Computed values

According to rev-vdW-DF2, the transition state for O diffusion into Ni/Si-terminated NiSi(010) (axes b < a < c, the most weakly bound atom of an adsorbed layer of 5.2 O atoms/nm² (3 per cell), with the others left on the surface, between its most stable site up to 2.15 Å deep and that 2.15 to 4.3 Å deep) (remark: a whole plane shifted sideways, so it may depend on the slab's size; the saddle leads to a state with a displaced host atom) has a largest displacement of a host atom (in the cell, from all its O atoms together) of 1.12 Å and a strain energy of the host lattice (in the cell, from all its O atoms together) of 3.47 eV.